DFT results

PBEsol ΔSCF on r2SCAN+rVV10 geometries gives a surface Cu atom (bonded to 9 Cu, and to Cl of the adsorbate; level with the adsorbate-free surface's top heavy atom) beside intact adsorbed BCl2 on bare Cu(111) (coverage 1.14 per nm²) (remark: its lab check passed, but had no case like this) a BE(Cu 2p3/2) relative to the Fermi edge with single-line experimental calibration of 932.54 eV and a Cu 2p3/2 relative binding energy (substrate line set to zero) of -0.27 eV.